DFT results

Compound; Symmetry; System; Theory; Result
orthorhombic Co2RuPdCu3; Fmm2, #42; -; PBEsol; magnetic moment 0.34 μB per atom
tetragonal VNi14Ga; P4/mmm, #123; neutral Ni monovacancy (v_Ni) (site 3 of 5), relative to the pure elements, supercell of 32 atoms; MACE-MPA-0 (machine-learned potential); formation energy 1.74 eV